Simulation summary

We ran binary-encounter-Bethe (BEB) theory on G0W0 levels//ωB97X-D3(BJ) on gaseous PMe2(NiPr2) (name: (diisopropylamino)dimethylphosphine) (remark: not checked against measurements) and found that its total electron ionization cross section at 10 eV is 0.730 Å², its total electron ionization cross section at 12 eV is 1.63 Å², its total electron ionization cross section at 15 eV is 4.65 Å², its total electron ionization cross section at 20 eV is 11.7 Å², its total electron ionization cross section at 30 eV is 21.7 Å² and its total electron ionization cross section at 50 eV is 29.5 Å².

When gaseous S(OEt)2 (name: diethoxosulfur) is calculated with binary-encounter-Bethe (BEB) theory on Hartree-Fock orbitals with an ωB97M-V threshold (remark: not checked against measurements), the total electron ionization cross section at 10 eV is 0.299 Å², the total electron ionization cross section at 12 eV is 0.691 Å², the total electron ionization cross section at 15 eV is 1.77 Å², the total electron ionization cross section at 20 eV is 4.98 Å², the total electron ionization cross section at 30 eV is 10.3 Å² and the total electron ionization cross section at 50 eV is 15.1 Å².

We ran binary-encounter-Bethe (BEB) theory on G0W0 levels//ωB97X-D3(BJ) on gaseous TeCl(SMe) (name: chloro(methanethiolato)tellurium) (remark: not checked against measurements) and found that its total electron ionization cross section at 10 eV is 0.482 Å², its total electron ionization cross section at 12 eV is 1.56 Å², its total electron ionization cross section at 15 eV is 4.00 Å², its total electron ionization cross section at 20 eV is 7.89 Å², its total electron ionization cross section at 30 eV is 12.8 Å² and its total electron ionization cross section at 50 eV is 15.9 Å².

When gaseous Ta(OEt)5 (name: pentaethoxotantalum) is calculated with binary-encounter-Bethe (BEB) theory on Hartree-Fock orbitals with an ωB97M-V threshold (remark: not checked against measurements), the total electron ionization cross section at 10 eV is 0.149 Å², the total electron ionization cross section at 12 eV is 0.835 Å² and the total electron ionization cross section at 15 eV is 3.39 Å².

When gaseous Ru(EtCp)Me(CO)2 (name: dicarbonyl(ethylcyclopentadienyl)(methyl)ruthenium) is calculated with binary-encounter-Bethe (BEB) theory on G0W0 levels//ωB97X-D3(BJ) (remark: not checked against measurements), the total electron ionization cross section at 10 eV is 0.782 Å², the total electron ionization cross section at 12 eV is 2.27 Å², the total electron ionization cross section at 15 eV is 5.35 Å², the total electron ionization cross section at 20 eV is 12.3 Å², the total electron ionization cross section at 30 eV is 22.7 Å² and the total electron ionization cross section at 50 eV is 31.2 Å².

We ran binary-encounter-Bethe (BEB) theory on G0W0 levels//ωB97X-D3(BJ) on gaseous GeH(NH2)3 (name: triaminogermane) (remark: not checked against measurements) and found that its total electron ionization cross section at 10 eV is 0.0824 Å², its total electron ionization cross section at 12 eV is 0.705 Å², its total electron ionization cross section at 15 eV is 2.07 Å², its total electron ionization cross section at 20 eV is 4.70 Å², its total electron ionization cross section at 30 eV is 8.52 Å² and its total electron ionization cross section at 50 eV is 11.7 Å².

When gaseous WCl5(NHMe2) (name: pentachloro(dimethylamine)tungsten) is calculated with binary-encounter-Bethe (BEB) theory on G0W0 levels//ωB97X-D3(BJ) (remark: not checked against measurements), the total electron ionization cross section at 10 eV is 0.149 Å², the total electron ionization cross section at 12 eV is 1.06 Å², the total electron ionization cross section at 15 eV is 4.86 Å², the total electron ionization cross section at 20 eV is 12.4 Å², the total electron ionization cross section at 30 eV is 22.4 Å² and the total electron ionization cross section at 50 eV is 30.1 Å².

We ran binary-encounter-Bethe (BEB) theory on G0W0 levels//ωB97X-D3(BJ) on gaseous AlEt2Cl (name: chlorodiethylaluminium) (remark: not checked against measurements) and found that its total electron ionization cross section at 10 eV is 0.0326 Å², its total electron ionization cross section at 12 eV is 0.474 Å², its total electron ionization cross section at 15 eV is 2.66 Å², its total electron ionization cross section at 20 eV is 7.30 Å², its total electron ionization cross section at 30 eV is 13.6 Å² and its total electron ionization cross section at 50 eV is 18.2 Å².

We ran binary-encounter-Bethe (BEB) theory on G0W0 levels//ωB97X-D3(BJ) on gaseous Sn(OtBu)3 (name: tris(tert-butoxo)tin) (remark: not checked against measurements) and found that its total electron ionization cross section at 10 eV is 0.213 Å², its total electron ionization cross section at 12 eV is 1.35 Å², its total electron ionization cross section at 15 eV is 5.57 Å², its total electron ionization cross section at 20 eV is 15.7 Å², its total electron ionization cross section at 30 eV is 30.3 Å² and its total electron ionization cross section at 50 eV is 42.2 Å².

When gaseous BBr2 (name: boron dibromide) is calculated with binary-encounter-Bethe (BEB) theory on G0W0 levels//ωB97X-D3(BJ) (remark: not checked against measurements), the total electron ionization cross section at 10 eV is 0.147 Å², the total electron ionization cross section at 12 eV is 0.539 Å², the total electron ionization cross section at 15 eV is 2.13 Å², the total electron ionization cross section at 20 eV is 4.79 Å², the total electron ionization cross section at 30 eV is 7.99 Å² and the total electron ionization cross section at 50 eV is 10.1 Å².

When gaseous As(NEtMe)2(OH) (name: bis(ethylmethylamino)(hydroxy)arsine) is calculated with binary-encounter-Bethe (BEB) theory on G0W0 levels//ωB97X-D3(BJ) (remark: not checked against measurements), the total electron ionization cross section at 10 eV is 0.510 Å², the total electron ionization cross section at 12 eV is 1.40 Å², the total electron ionization cross section at 15 eV is 4.09 Å², the total electron ionization cross section at 20 eV is 10.3 Å², the total electron ionization cross section at 30 eV is 19.5 Å² and the total electron ionization cross section at 50 eV is 27.1 Å².

When gaseous Pt(NH2)(acac) (name: (acetylacetonato)(amido)platinum) is calculated with binary-encounter-Bethe (BEB) theory on G0W0 levels//ωB97X-D3(BJ) (remark: not checked against measurements), the total electron ionization cross section at 10 eV is 0.922 Å², the total electron ionization cross section at 12 eV is 2.50 Å², the total electron ionization cross section at 15 eV is 5.24 Å², the total electron ionization cross section at 20 eV is 10.8 Å², the total electron ionization cross section at 30 eV is 18.7 Å² and the total electron ionization cross section at 50 eV is 25.3 Å².

We ran binary-encounter-Bethe (BEB) theory on G0W0 levels//ωB97X-D3(BJ) on gaseous GaMe2(CH2SiMe3) (name: dimethyl(trimethylsilylmethyl)gallium) (remark: not checked against measurements) and found that its total electron ionization cross section at 10 eV is 0.142 Å², its total electron ionization cross section at 12 eV is 1.09 Å², its total electron ionization cross section at 15 eV is 3.79 Å², its total electron ionization cross section at 20 eV is 10.1 Å², its total electron ionization cross section at 30 eV is 18.7 Å² and its total electron ionization cross section at 50 eV is 25.1 Å².

When gaseous IO (name: iodine monoxide) is calculated with binary-encounter-Bethe (BEB) theory on G0W0 levels//ωB97X-D3(BJ) (remark: not checked against measurements), the total electron ionization cross section at 10 eV is 0.0169 Å², the total electron ionization cross section at 12 eV is 0.352 Å², the total electron ionization cross section at 15 eV is 1.19 Å², the total electron ionization cross section at 20 eV is 2.68 Å², the total electron ionization cross section at 30 eV is 4.62 Å² and the total electron ionization cross section at 50 eV is 6.14 Å².

When gaseous TaCl4(SMe) (name: tetrachloro(methanethiolato)tantalum) is calculated with binary-encounter-Bethe (BEB) theory on G0W0 levels//ωB97X-D3(BJ) (remark: not checked against measurements), the total electron ionization cross section at 10 eV is 0.000622 Å², the total electron ionization cross section at 12 eV is 0.674 Å², the total electron ionization cross section at 15 eV is 3.86 Å², the total electron ionization cross section at 20 eV is 10.2 Å², the total electron ionization cross section at 30 eV is 18.3 Å² and the total electron ionization cross section at 50 eV is 24.3 Å².

We ran binary-encounter-Bethe (BEB) theory on G0W0 levels//ωB97X-D3(BJ) on gaseous AsCl2(hmds) (name: (bis(trimethylsilyl)amino)dichloroarsine) (remark: not checked against measurements) and found that its total electron ionization cross section at 10 eV is 0.0842 Å², its total electron ionization cross section at 12 eV is 1.21 Å², its total electron ionization cross section at 15 eV is 5.52 Å², its total electron ionization cross section at 20 eV is 15.0 Å², its total electron ionization cross section at 30 eV is 27.8 Å² and its total electron ionization cross section at 50 eV is 37.3 Å².

We ran binary-encounter-Bethe (BEB) theory on Hartree-Fock orbitals with an ωB97M-V threshold on gaseous MoCl5(NiPr2) (name: pentachloro(diisopropylamido)molybdenum) (remark: not checked against measurements; its ionization threshold is unsure; spin-contaminated) and found that its total electron ionization cross section at 10 eV is 0.0947 Å², its total electron ionization cross section at 12 eV is 0.381 Å², its total electron ionization cross section at 15 eV is 3.18 Å², its total electron ionization cross section at 20 eV is 11.1 Å², its total electron ionization cross section at 30 eV is 22.9 Å² and its total electron ionization cross section at 50 eV is 33.0 Å².

We ran binary-encounter-Bethe (BEB) theory on G0W0 levels//ωB97X-D3(BJ) on gaseous ZnMe2(OMe2) (name: (dimethyl ether)dimethylzinc) (remark: not checked against measurements) and found that its total electron ionization cross section at 10 eV is 0.183 Å², its total electron ionization cross section at 12 eV is 0.748 Å², its total electron ionization cross section at 15 eV is 2.38 Å², its total electron ionization cross section at 20 eV is 6.03 Å², its total electron ionization cross section at 30 eV is 11.6 Å² and its total electron ionization cross section at 50 eV is 16.4 Å².

When gaseous TiCl3(hmds) (name: (bis(trimethylsilyl)amido)trichlorotitanium) is calculated with binary-encounter-Bethe (BEB) theory on G0W0 levels//ωB97X-D3(BJ) (remark: not checked against measurements), the total electron ionization cross section at 10 eV is 0.0129 Å², the total electron ionization cross section at 12 eV is 0.771 Å², the total electron ionization cross section at 15 eV is 5.43 Å², the total electron ionization cross section at 20 eV is 15.6 Å², the total electron ionization cross section at 30 eV is 29.2 Å² and the total electron ionization cross section at 50 eV is 39.6 Å².

We ran binary-encounter-Bethe (BEB) theory on G0W0 levels//ωB97X-D3(BJ) on gaseous GeH2(NMe2)2 (name: bis(dimethylamino)germane) (remark: not checked against measurements) and found that its total electron ionization cross section at 10 eV is 0.513 Å², its total electron ionization cross section at 12 eV is 1.21 Å², its total electron ionization cross section at 15 eV is 3.30 Å², its total electron ionization cross section at 20 eV is 8.16 Å², its total electron ionization cross section at 30 eV is 15.2 Å² and its total electron ionization cross section at 50 eV is 20.6 Å².

When gaseous GeMe3(SiH3) (name: trimethyl(silyl)germane) is calculated with binary-encounter-Bethe (BEB) theory on G0W0 levels//ωB97X-D3(BJ) (remark: not checked against measurements), the total electron ionization cross section at 10 eV is 0.0594 Å², the total electron ionization cross section at 12 eV is 0.799 Å², the total electron ionization cross section at 15 eV is 2.97 Å², the total electron ionization cross section at 20 eV is 7.64 Å², the total electron ionization cross section at 30 eV is 13.8 Å² and the total electron ionization cross section at 50 eV is 17.9 Å².

We ran binary-encounter-Bethe (BEB) theory on G0W0 levels//ωB97X-D3(BJ) on gaseous AlMe2(acac) (name: (acetylacetonato)dimethylaluminium) (remark: not checked against measurements) and found that its total electron ionization cross section at 10 eV is 0.184 Å², its total electron ionization cross section at 12 eV is 0.986 Å², its total electron ionization cross section at 15 eV is 3.31 Å², its total electron ionization cross section at 20 eV is 8.75 Å², its total electron ionization cross section at 30 eV is 16.8 Å² and its total electron ionization cross section at 50 eV is 23.4 Å².

When gaseous GeH3(SiMe3) (name: (trimethylsilyl)germane) is calculated with binary-encounter-Bethe (BEB) theory on G0W0 levels//ωB97X-D3(BJ) (remark: not checked against measurements), the total electron ionization cross section at 10 eV is 0.0598 Å², the total electron ionization cross section at 12 eV is 0.681 Å², the total electron ionization cross section at 15 eV is 2.90 Å², the total electron ionization cross section at 20 eV is 7.55 Å², the total electron ionization cross section at 30 eV is 13.7 Å² and the total electron ionization cross section at 50 eV is 17.8 Å².

We ran binary-encounter-Bethe (BEB) theory on G0W0 levels//ωB97X-D3(BJ) on gaseous MgCp(OtBu) (name: (tert-butoxo)(cyclopentadienyl)magnesium) (remark: not checked against measurements) and found that its total electron ionization cross section at 10 eV is 0.472 Å², its total electron ionization cross section at 12 eV is 1.61 Å², its total electron ionization cross section at 15 eV is 4.54 Å², its total electron ionization cross section at 20 eV is 10.8 Å², its total electron ionization cross section at 30 eV is 19.7 Å² and its total electron ionization cross section at 50 eV is 26.9 Å².

When gaseous SbMe3 (name: trimethylantimony) is calculated with binary-encounter-Bethe (BEB) theory on G0W0 levels//ωB97X-D3(BJ) (remark: not checked against measurements), the total electron ionization cross section at 10 eV is 0.401 Å², the total electron ionization cross section at 12 eV is 1.30 Å², the total electron ionization cross section at 15 eV is 3.03 Å², the total electron ionization cross section at 20 eV is 6.71 Å², the total electron ionization cross section at 30 eV is 11.5 Å² and the total electron ionization cross section at 50 eV is 14.7 Å².

When gaseous InEt2(hmds) (name: (bis(trimethylsilyl)amido)diethylindium (INCA-1)) is calculated with binary-encounter-Bethe (BEB) theory on G0W0 levels//ωB97X-D3(BJ) (remark: not checked against measurements), the total electron ionization cross section at 10 eV is 0.581 Å², the total electron ionization cross section at 12 eV is 2.14 Å², the total electron ionization cross section at 15 eV is 7.05 Å², the total electron ionization cross section at 20 eV is 17.9 Å², the total electron ionization cross section at 30 eV is 32.7 Å² and the total electron ionization cross section at 50 eV is 44.1 Å².

We ran binary-encounter-Bethe (BEB) theory on G0W0 levels//ωB97X-D3(BJ) on gaseous ZnMeI (name: iodo(methyl)zinc) (remark: not checked against measurements) and found that its total electron ionization cross section at 10 eV is 0.0969 Å², its total electron ionization cross section at 12 eV is 1.14 Å², its total electron ionization cross section at 15 eV is 2.96 Å², its total electron ionization cross section at 20 eV is 5.65 Å², its total electron ionization cross section at 30 eV is 9.10 Å² and its total electron ionization cross section at 50 eV is 11.4 Å².

When gaseous MgCpPh (name: (cyclopentadienyl)(phenyl)magnesium) is calculated with binary-encounter-Bethe (BEB) theory on G0W0 levels//ωB97X-D3(BJ) (remark: not checked against measurements), the total electron ionization cross section at 10 eV is 1.00 Å², the total electron ionization cross section at 12 eV is 2.87 Å², the total electron ionization cross section at 15 eV is 6.41 Å², the total electron ionization cross section at 20 eV is 12.8 Å², the total electron ionization cross section at 30 eV is 21.7 Å² and the total electron ionization cross section at 50 eV is 28.4 Å².

We ran binary-encounter-Bethe (BEB) theory on G0W0 levels//ωB97X-D3(BJ) on gaseous Co(SiCl3) (name: (trichlorosilyl)cobalt) (remark: not checked against measurements) and found that its total electron ionization cross section at 10 eV is 0.190 Å², its total electron ionization cross section at 12 eV is 0.980 Å², its total electron ionization cross section at 15 eV is 3.64 Å², its total electron ionization cross section at 20 eV is 7.96 Å², its total electron ionization cross section at 30 eV is 13.4 Å² and its total electron ionization cross section at 50 eV is 17.6 Å².

When gaseous MoSF (name: fluorosulfidomolybdenum) is calculated with binary-encounter-Bethe (BEB) theory on G0W0 levels//ωB97X-D3(BJ) (remark: not checked against measurements), the total electron ionization cross section at 10 eV is 0.128 Å², the total electron ionization cross section at 12 eV is 0.872 Å², the total electron ionization cross section at 15 eV is 2.40 Å², the total electron ionization cross section at 20 eV is 4.73 Å², the total electron ionization cross section at 30 eV is 7.71 Å² and the total electron ionization cross section at 50 eV is 9.85 Å².